Simulation summary

| compound | space group | functional | result |
|---|---|---|---|
| Na<sub>2</sub>K<sub>2</sub>SeS | P4mm | r2SCAN+rVV10 shifted to the HSE06 gap | direct optical absorption onset E<sub>onset</sub> at 1 μm⁻¹ 3.30 eV; computed excess of the optical onset over the energy gap 0.04 eV; direct optical absorption onset E<sub>onset</sub> at 10 μm⁻¹ 4.21 eV; absorption coefficient at 589 nm from direct transitions 0.00 per μm; theoretical maximum power conversion efficiency of a 0.5 μm thick solar cell from direct absorption 2.1 % |
| Cs<sub>2</sub>Se<sub>5</sub> | P2<sub>1</sub>2<sub>1</sub>2<sub>1</sub> | r2SCAN+rVV10 | band gap pressure coefficient -51.4 meV/GPa; computed slope of E<sub>g</sub> versus the natural logarithm of volume 0.72 eV; computed rate of change of the minimum vertical gap with the natural logarithm of volume 0.72 eV; bulk modulus 13.9 GPa |
| ZnBa<sub>3</sub>O<sub>4</sub> | R-3c | r2SCAN | ratio of bulk modulus to shear modulus 2.28; longitudinal speed of sound 4.51 km/s; speed of sound (transverse waves) 2.37 km/s; average sound velocity 2.65 km/s; Debye characteristic temperature 298 K; glass limit of κ<sub>lat</sub> 0.73 W/mK |
| In<sub>3</sub>Au<sub>8</sub> | C2/m | r2SCAN | C<sub>44</sub> 23.8 GPa; C<sub>55</sub> 12.2 GPa; C<sub>66</sub> 23.6 GPa; C<sub>15</sub> -5.6 GPa; C<sub>25</sub> -0.5 GPa; C<sub>35</sub> -10.9 GPa |
| C18H24FeN14O6 | R-3 | r2SCAN+rVV10 | heat of formation -0.16 eV atom⁻¹ |
| CmSb5O12 | R-3m | r2SCAN | energy above the convex hull 5 meV per atom; cohesive energy 4.63 eV atom⁻¹; density ρ 6.96 g/cc; total magnetic moment 7 μB per formula unit; E<sub>form</sub> (SOC) -1.803 eV atom⁻¹ |
| Cu<sub>2</sub>RhMg | I-4m2 | r2SCAN | avg. Bader charge (Mg) 1.59 e; avg. Bader charge (Rh) -1.06 e; avg. Bader charge (Cu) -0.26 e |
| AlHf<sub>4</sub>Si<sub>4</sub> | C2/m | r2SCAN | average imaginary part of the interband relative permittivity (800–2500 nm) 38 |
| Ga<sub>2</sub>Ni<sub>6</sub>H | Fm-3m | r2SCAN | L* 87; redness (a*) -4; b* coordinate in CIELAB colour space 8; C* 9 |
| Sr5GeSb2 | Pnma | r2SCAN+rVV10 | Sb quadrupolar coupling magnitude 61.4 MHz; highest Sb NQR frequency 16.4 MHz |
| CsC<sub>8</sub> | P6/mmm | r2SCAN | L* 63; redness (a*) 19; b* coordinate in CIELAB colour space 63; C* 66 |
| Np<sub>2</sub>YTl<sub>3</sub>Te<sub>6</sub> | C2/m | r2SCAN+rVV10 | nearest-neighbour Y–Te distance 3.10 Å; nearest-neighbour Np–Te distance 3.15 Å; nearest-neighbour Tl–Te distance 3.43 Å |